r2SCAN meta-GGA run on melt-quenched amorphous ZnO-HfO2-SnO2-In2O3 (24.7 mol% HfO2, 23.7 mol% SnO2 and 3.1 mol% In2O3, balance ZnO) (remark: a learned potential made the glass) finished: static dielectric constant = 16.1
r2SCAN meta-GGA run on amorphous Si54Al24Y22 oxynitride with 18% N (remark: a learned potential made the glass) finished: static dielectric constant = 8.37
r2SCAN meta-GGA run on melt-quenched amorphous B2O3/Al2O3/Na2O-doped SiO2 (14.6 mol% B2O3, 4.3 mol% Al2O3 and 3 mol% Na2O) (remark: a learned potential made the glass) finished: static dielectric constant = 3.93
r2SCAN meta-GGA run on melt-quenched amorphous Ga2O3-GeO2-In2O3-ZnO (20.4 mol% Ga2O3, 20.4 mol% In2O3 and 18.3 mol% ZnO, balance GeO2) (remark: a learned potential made the glass) finished: static dielectric constant = 10.8
r2SCAN meta-GGA run on melt-quenched amorphous Si0.94Zr0.06OxNy (N/(N+O) = 0.9) (remark: a learned potential made the glass) finished: static dielectric constant = 9.47
r2SCAN meta-GGA run on amorphous Si52La35Zr13 oxide (remark: a learned potential made the glass) finished: static dielectric constant = 13.5
r2SCAN meta-GGA run on melt-quenched amorphous Hf0.78La0.12Ti0.1O1.94 (remark: a learned potential made the glass) finished: static dielectric constant = 20.1
r2SCAN meta-GGA run on melt-quenched amorphous SiO2-B2O3 (29.9 mol% B2O3, balance SiO2) (remark: a learned potential made the glass) finished: static dielectric constant = 3.59
r2SCAN meta-GGA run on melt-quenched amorphous Si0.9Mg0.1OxNy (N/(N+O) = 0.16) (remark: a learned potential made the glass) finished: static dielectric constant = 5.21
r2SCAN meta-GGA run on melt-quenched amorphous B0.35N0.35H0.3 (mass density 2.895 g cm⁻³) (remark: a learned potential made the glass) finished: static dielectric constant = 7.92
r2SCAN meta-GGA run on melt-quenched amorphous HfO2-Nb2O5-Y2O3 (18.2 mol% Nb2O5 and 7.5 mol% Y2O3, balance HfO2) (remark: a learned potential made the glass) finished: static dielectric constant = 20.1
r2SCAN meta-GGA run on melt-quenched amorphous Ge15Se80Te5 (remark: a learned potential made the glass) finished: static dielectric constant = 8.30
r2SCAN meta-GGA run on melt-quenched amorphous ZrO2-TiO2-La2O3 (33.3 mol% TiO2 and 11.1 mol% La2O3, balance ZrO2) (remark: a learned potential made the glass) finished: static dielectric constant = 25.9
r2SCAN meta-GGA run on melt-quenched amorphous Si41Te59 (remark: a learned potential made the glass) finished: static dielectric constant = 11.8
r2SCAN meta-GGA run on amorphous Zr50Nb30La20 oxide (remark: a learned potential made the glass) finished: static dielectric constant = 22.8
r2SCAN meta-GGA run on melt-quenched amorphous Si0.35B0.11C0.46N0.08 (mass density 2.866 g cm⁻³) (remark: a learned potential made the glass) finished: static dielectric constant = 13.2